| Crystal | Symmetry | Method | ΔEf [eV atom⁻¹] |
|---|---|---|---|
| tetragonal LaThN2I | I4mm | r2SCAN+rVV10 | -1.93 |
| tetragonal PdPtGa4 | P4/mmm | r²SCAN | -0.53 |
| NaAc2Cu3O6 | C2/m | r2SCAN+rVV10 | -2.05 |
| orthorhombic BaSn2Ge | Cmcm | r²SCAN | -0.43 |